crystal & symmetry & functional & remark & maximum zone-center phonon frequency (no LO-TO splitting) [cm-1] \\
\hline
PtS & P42/mmc & GFN1-xTB (tight binding) & doubtful: it relaxed to a cell whose proportions differ from the given one's by over 8%; without LO-TO splitting & 370 \\